Simulation summary

strontium disulfide (C2/c) by HSE06 => atomic volume 26 Å³ per atom
Cd3HgZn2Te3Se3 (Cm) by PBEsol => atomic volume 29 Å³ per atom
MgScTiCSn (Pmmm), [010] axis strained uniaxially by +2.25% by r²SCAN+rVV10 => atomic volume 17 Å³ per atom
barium hexafluoronickelate(IV) (R-3m) by MS-B86bl => atomic volume 15 Å³ per atom